r2SCAN+rVV10//rev-vdW-DF2 run on H2O2* → 2 OH* step on the Mo(110) surface at an EtCp precoverage of 2.3 per nm², 1.75 nm² surface supercell (remark: the same calculation in rev-vdW-DF2 missed its lab check on clean surfaces' barriers; an adsorbed state may be short-lived; no saddle, as the path falls straight to the products; the top lies below the separated reactants or products) finished: maximum energy along the proposed reaction path, relative to the adsorbed reactant = -0.01 eV
rev-vdW-DF2 run on reaction AlH3(N(CH3)3)* → AlH2(N(CH3)3)* + H* on Al-terminated RuAl(100) precovered with 13.0 F per nm², 1.07 nm² surface supercell (remark: this method missed its lab check on clean surfaces' barriers; the layer rearranges into a higher form than its reference, and a lower one may exist; an adsorbed state may be short-lived; the surface itself rearranges; no saddle, as the path falls straight to the products; the top lies below the separated reactants or products) finished: maximum energy along the proposed reaction path, relative to the adsorbed reactant = -0.05 eV